Computed values

compound; space group; case; theory; result
Lu3AlO6; P2_1/c, No. 14; -; HSE; net moment 0.0 μB per atom
UVS3; Pnma, No. 62; -; r²SCAN; density 6.49 g/cm³
Ba2La2Co4O11; Cmmm, No. 65; double counting: following, kelvin: 600; PBEsol+DMFT at 600 K, paramagnetic; "paramagnet's gap by DMFT 0.0 eV; paramagnet's largest lasting local moment along one axis by DMFT 4.4 μB; largest instantaneous local moment along one axis by DMFT 4.46 μB"
PrNi4Ge; Cmmm, No. 65; -; GGA-PBE; energy of formation -0.4 eV per atom
sodium pentazolate; Cm, No. 8; -; HSE; net moment 0.0 μB per atom
Pb2TeO6; P312, No. 149; -; r²SCAN; net moment 0.0 μB per atom
AgMnF6; P2/c, No. 13; -; r²SCAN+U; energy of formation -2.0 eV per atom
BaCu2TiS4; Ama2, No. 40; -; GGA-PBE; calculated band gap 1.5 eV